{"compound": "two-atom system of uncharged Nb and Cd in free space", "system": "lowest electronic state found", "method": "scalar-relativistic r2SCAN", "E_HOMO at R = 0.3 Å [eV]": -3.93, "E_HOMO at R = 0.35 Å [eV]": -3.60, "E_HOMO at R = 0.4 Å [eV]": -4.11, "E_HOMO at R = 0.45 Å [eV]": -3.31, "E_HOMO at R = 0.5 Å [eV]": -4.54, "E_HOMO at R = 0.6 Å [eV]": -3.80}
{"compound": "gaseous SiOFBr", "system": "name: bromofluorooxosilicon", "method": "PBE0-D3(BJ)//ωB97X-D3(BJ)", "ionization energy without geometry relaxation [eV]": 11.24, "ionization energy (adiabatic) [eV]": 10.76}
{"compound": "aqueous cleavage of the Si-O bond of Si(OH)-O at a corner of the prism Si6O9, on the edge between its two triangles, whose other corners bear H (a cluster model of SiO2) by water (helped by H3PO4)", "system": "3 further explicit waters, etchant at 1 mol/L, associative path", "method": "PBE0-D3(BJ)/SMD//B3LYP-D4", "remark": "this method missed its lab check", "G(product complex) − G(separated reactants) at 25 °C [kJ mol⁻¹]": 28.2}
{"compound": "amorphous InGaZnO4 of low density (5.53 g/cm³)", "system": "In atom (bonded to 5 O at 2.10 to 2.17 Å), defect-free, quenched sample 2", "method": "LAK on r2SCAN geometries", "remark": "such values missed their lab check, which had only other elements; a learned potential made the glass; the sign means little, as η is near 1", "¹¹⁵In quadrupolar coupling constant C_Q [MHz]": 216}
{"compound": "low-cristobalite SiO₂(101) carrying 4.9 surface-bound Cl per nm²", "system": "reaction Cl* + aniline → NHPh* + HCl, 1.63 nm² cell, gas at 10 Pa", "method": "transition-state theory on optB88-vdW//r2SCAN+rVV10", "remark": "r2SCAN+rVV10 missed its lab check on sticking probabilities", "Arrhenius activation energy of the reaction from the adsorbed state at 250 °C [eV]": 1.09, "decadic logarithm of the rate coefficient in s⁻¹ for reaction out of the adsorbed state at 250 °C": 0.4, "decadic logarithm of the reverse reaction rate constant, k in s⁻¹, at 250 °C": 1.7, "lg of the reactive collision probability at the surface at 250 °C": -11.7}
{"compound": "N on O's site in amorphous In-Zn oxide (In:Zn = 1:3)", "method": "r2SCAN meta-GGA", "remark": "a learned potential made the glass; not checked against measurements, and a related check on crystals missed; a single hole may be bound too weakly", "standard deviation over sites of the effective correlation energy U [eV]": 0.30}
{"compound": "a 3-layer stack of GaS in AbbA BaaB AbbA stacking", "system": "sites lettered from the bottom, anions in capitals", "method": "r2SCAN+rVV10", "remark": "not checked against measurements", "wavefunction weight on layer 2 from the bottom at the conduction band edge E_c [%]": 53, "wavefunction weight on layer 3 from the bottom at the conduction band edge E_c [%]": 24}
{"compound": "amorphous In-Ga-Zn oxide (In:Ga:Zn = 1:1:2)", "system": "Zn atom (bonded to 4 O; 3.19 Å from the defect) at an O vacancy holding two H (charge +2; as one H on metal and a hydroxyl; the missing O was bonded to 1 In, 1 Ga and 2 Zn; nearest metals In at 2.0 Å, Zn at 2.2 Å, Zn at 2.4 Å, Ga at 2.6 Å and Zn at 3.5 Å)", "method": "HSE06 on r2SCAN geometries", "remark": "such values missed their lab check; a learned potential made the glass; includes a lasting rearrangement of the glass", "⁶⁷Zn quadrupolar coupling constant C_Q [MHz]": -15.5}
{"compound": "amorphous mixed oxide of indium, gallium and zinc in the atomic proportions 1:4:1", "system": "O atom (of a hydroxyl; neighbours Ga at 1.92 Å (which has 5 O), Ga at 2.02 Å (4 O); H at 0.969 Å; 0.97 Å from the defect) at interstitial H (charge -1; as a hydroxyl; nearest metals Ga at 2.4 Å, Ga at 2.5 Å, Ga at 2.9 Å, In at 3.1 Å and Ga at 3.3 Å)", "method": "r2SCAN meta-GGA", "remark": "such values missed their lab check; a learned potential made the glass; metals trap two of the electrons, and in HSE06 such forms are almost never as stable as charge +1", "¹⁷O quadrupole coupling constant (C_Q) [MHz]": -6.87, "asymmetry parameter of the nuclear quadrupole interaction": 0.81}
{"compound": "adsorbate-free Cu (111) facet", "system": "surface Cu atom (bonded to 9 Cu, and to 2 F of the adsorbate; 0.1 Å above the adsorbate-free surface's top heavy atom) beside reacted BrF3 (split into Br (on Cu) and 3 × F (on Cu)), coverage 1.14 per nm²", "method": "r2SCAN ΔSCF on r2SCAN+rVV10 geometries", "remark": "its lab check passed, but had no case like this; other products may be lower", "E_B(Cu 2p3/2) (E_F = 0, calibrated to one experimental line) [eV]": 932.19, "XPS chemical shift of Cu 2p3/2 from the substrate component [eV]": -0.61, "initial-state term of ΔE_B(Cu 2p3/2) relative to the substrate line [eV]": -0.79, "final-state contribution to the Cu 2p3/2 core-level shift relative to the substrate peak [eV]": 0.18}
{"compound": "4H-silicon carbide", "space_group": "P6₃mc, no. 186", "system": "substitutional O impurity at the C site neighboring a Si vacancy defect (OC–VSi), on the hexagonal site of C and the quasi-cubic site of Si, net spin 2 μB at charge 0 and 1 μB at charge -1", "method": "HSE06 hybrid DFT", "remark": "such values missed their lab check", "energy released on relaxing charge state 0 from the equilibrium geometry of charge state -1 to its own [eV]": 0.33, "electron–phonon coupling strength (Huang–Rhys factor) in charge state 0, from the geometry of charge state -1": 4.7, "effective mode energy in charge state 0, one-dimensional 0/-1 configuration coordinate [meV]": 61, "energy released on relaxing charge state -1 from the equilibrium geometry of charge state 0 to its own [eV]": 0.33, "electron–phonon coupling strength (Huang–Rhys factor) in charge state -1, from the geometry of charge state 0": 4.4, "effective mode energy in charge state -1, one-dimensional 0/-1 configuration coordinate [meV]": 66}
{"compound": "zinc-blende aluminum antimonide", "system": "substitutional As impurity at the Al site (AsAl)", "method": "DD-RSH-CAM", "spectral width of the emission at T = 300 K (e⁻ capture, initial q = +1) [eV]": 0.20}
{"compound": "elementary step SiF(CH₃)₃* + * → Si(CH₃)₃* + F* on Mo(110)", "method": "RPBE//rev-vdW-DF2", "remark": "the reactant is unbound in this method, so this means little", "activation energy from the adsorbed reactant [eV]": 1.13}
{"compound": "the aqueous cleavage of the Si-N bond of Si(OSiH3)2(NH2)-NHSiH3 (a cluster model of silicon oxynitride) by HF with H3O⁺", "system": "3 further explicit waters, etchant at 1 mol/L, its parts already together, associative path", "method": "r2SCAN-D4/SMD//B3LYP-D4", "remark": "this method missed its lab check", "ΔG_RC relative to isolated reactants (T = 25 °C) [kJ mol⁻¹]": -10.3, "ΔG‡(TS1) relative to separated reactants (Si–F formation + 2 H transfers, 25 °C) [kJ mol⁻¹]": 2.7, "Gibbs free energy of the first intermediate (adduct) relative to the separated reactants at 25 °C [kJ mol⁻¹]": -48.4, "TS2 free energy referenced to the free reactants (H-transfer step, T = 25 °C) [kJ mol⁻¹]": -35.6, "second-intermediate free energy referenced to the free reactants (adduct, 25 °C) [kJ mol⁻¹]": -49.9, "TS3 free energy referenced to the free reactants (Si-O bond making, 25 °C) [kJ mol⁻¹]": -33.9}
{"compound": "gaseous Rh(O)H2", "system": "name: dihydridooxorhodium", "method": "ωB97X-D3(BJ)", "net Hirshfeld charge on the Rh atom [e]": 0.43, "net Hirshfeld charge on the O atom [e]": -0.31, "q_Hirshfeld per H atom [e]": -0.06, "Hirshfeld spin population on the Rh atom": 0.52, "Hirshfeld spin population on the O atom": 0.50, "spin population (Hirshfeld) of each hydrogen atom": -0.01}
{"compound": "Ru(EtCp)(dmpd) adsorbed on Ru(10-15)", "system": "dmpd: 2,4-dimethylpentadienyl", "method": "rev-vdW-DF2", "shortest adsorbate-surface Ru-Ru bond length [Å]": 2.48, "minimum bond length from adsorbed-species carbon to surface ruthenium [Å]": 2.13, "largest C-C bond length inside the adsorbate [Å]": 1.53, "d_max(Ru-C) within the adsorbate [Å]": 2.43, "internal Ru-H bond length of the adsorbate [Å]": 1.96, "internal C-H bond length of the adsorbate [Å]": 1.14}